DFT results

## Al3CuNiRh [P4mm]
PET-OMat-S (machine-learned potential) results
elastic stiffness constant C44: 103.2 GPa
ν (Hill average): 0.298
longitudinal sound velocity vl (polycrystalline): 6.108 km s⁻¹
S-wave velocity of the polycrystalline material: 3.277 km s⁻¹
elastic Debye temperature θD: 463.9 K

## Zn2SSe [P3m1], uniaxial strain ∥ [11-20]: +0.75%
DFT-PBE results
remark: without LO-TO splitting
ω_max(Γ): 284 cm⁻¹

## AgWK2Br6 [Fm-3m]
PET-OMat-S (machine-learned potential) results
bulk modulus B: 24 GPa

## Mg2Te3O8 [C2/c]
DFT (r2SCAN) results
direction-averaged hole mass mh (harmonic mean): 1.343 m_0

## GaInYN3 [C2/m], at the lattice parameters of YInAlN3
DFT-PBEsol results
calculated bandgap: 0.76 eV

## NbZr3N4 [Pm-3m]
DFT-PBEsol results
cell volume per atom: 11.5 A^3/atom

## Li7Cr5O12 [C2/m]
PBE+U results
magnetic moment per atom: 0.54 μ_B/atom

## NiO, sheet
DFT-PBEsol results
magnetic moment per atom: 0.53 μ_B/atom